Compound & Symmetry & System & Theory & Remark & Calculated gap between filled and empty levels [eV] \\
\hline
SnAg$_{2}$Se$_{3}$ & Fdd2 & Na$_{Ag}$ (site 1 of 3), 1 in 8 & HISS & - & 0.853 \\
beta-TeI & C2/m & neutral Te vacancy (5-fold site), 24-atom cell & DD-r2SCANH & doubtful: the k-points may have missed a band edge, or a crossing of bands & 0.228 \\
SnSb$_{4}$Se$_{7}$ & P$\bar{3}$m1 & Bi$_{Sn}$, 1 in 4 & HSE06 & - & 0.000 \\
BiSnRb & P6$_{3}$mc & Ga$_{Sn}$, 1 in 8 & PBEsol & - & 0.000 \\